- Sr2Pd3Sn in R-3m: DFT (r2SCAN) electronic DOS at the Fermi energy 0.40 per eV per atom